First-principles data

Q: What does HSE06 give for germanium-site mercury in tetragonal germanium dioxide (charge +1, spin 1/2, about D2h symmetry, nucleus: Ge with 6 O at 1.83 to 1.91 Å, 3.5 Å from the atom with the most spin, mean of 4 alike)?
A: The C_Q(⁷³Ge) is 26.4 MHz, the asymmetry of the EFG tensor is 0.26, the N↑ − N↓ in the atom's Voronoi cell is 0.000 electrons, the net s-electron spin within the atom's projector augmented-wave sphere is -0.001 electrons and the d-orbital spin population in the atom's PAW sphere is 0.002 electrons.